DFT results

Compound & Theory & Remark & Change in slab magnetic moment [Bohr magnetons] \\
\hline
Mn in place of one Mo atom 2.5 Å below the Mo(111) surface & rev-vdW-DF2 & its moment differs between functionals, so its structure may too & 0.2 \\